Computed values

Crystal  Space group  Case  Method  Conduction band minimum below the vacuum level [eV]
lead dichloride (PbCl2)  -  atomically thin sheet  PBEsol  4.28
monoclinic SiGe(001) surface  C2/c, #15  H-terminated 13.9 Å slab  PBE  3.74